DFT results

crystal, symmetry, system, method, remark, result
monoclinic Zr3Nb2CN4, Cm, "V_Zr[0] (site 2 of 3), pure-element reservoirs, 30-atom supercell", r2SCAN+SOC, doubtful: it includes the strain energy of another functional's geometry, defect formation enthalpy ΔHf 2.13 eV
Y5C, R-3m, "neutral Y vacancy (site 3 of 3), 24-atom cell, Y-rich", GGA-PBEsol, -, defect formation enthalpy ΔHf 2.05 eV
orthorhombic Cu2GeS2Se (010) surface, Imm2, 5.6 Å thick film, HSE, -, computed VBM–CBM gap 1.09 eV
trigonal HfZrS3Te, P-3m1, -, rVV10, -, average DOS within approximately ±0.4 eV of the Fermi level 0.305 states/eV per atom
Ir4Al, -, "(100) film, about 9 Å thick ({310} on the underlying cubic axes), with Cu for the outermost Ir", BEEF-vdW, -, work function Φ 4.90 eV
SrLaCu2Sb2, P-3m1, "(11-20) surface, 4.4 Å film", HSE, doubtful: it includes the strain energy of another functional's geometry, γ_surf 0.91 J/m²
tetragonal Nb3Si2, P4/mbm, "Cd_Si, sublattice concentration 1/12", GGA-PBEsol, -, average DOS within approximately ±0.4 eV of the Fermi level 0.551 states/eV per atom
orthorhombic TiTaRu2, Cmmm, "vanadium substituting for Ti (site 2 of 2), sublattice concentration 1/6", r2SCAN+D3(BJ), -, substitution energy E_sub 1.42 eV